{"formula": "HfO2", "sg": "Pca21", "case": "F on O's site, charge 0, spin 1/2, on the O site with 3 Hf at a mean 2.10 Å, about C1 symmetry, nucleus: Hf with 6 O at 2.06 to 2.38 Å and 1 F at 2.19 Å, with the most spin", "xc": "DD-PBE0 on HSE06 geometries", "remark": "hardly checked against measurements for such a metal; this charge is never the stable one; the electron may be partly the host's own; the orbital term is left out, and may be large; the isotropic part lacks core polarization", "isotropic ¹⁷⁷Hf hyperfine coupling a [MHz]": -7.31, "axial ¹⁷⁷Hf hyperfine coupling b (A∥ = a + 2b) [MHz]": 6.77}